Calculated properties

[r²SCAN ΔSCF on HSE06 geometries] SiO₂ on Si₀.₇₅Ge₀.₂₅(110) biaxially strained to the Si lattice constant, Si atom (bonded to 3 O at 1.63 to 1.64 Å and 1 Si at 2.38 Å; 1.4 Å from the defect's centre; 5.4 Å into the amorphous SiO2 from the interface) at an O vacancy (charge 0; 4.7 Å into the amorphous SiO2 from the interface) in a stack (remark: atoms' shifts narrowly missed their lab check; one small model of the interface; the frozen core made Si's shifts 12% too large in test molecules; includes this model's interface dipole): ΔE_B(Si 2p) with respect to the mean E_B inside the Si₀.₇₅Ge₀.₂₅ without the defect = 3.21 eV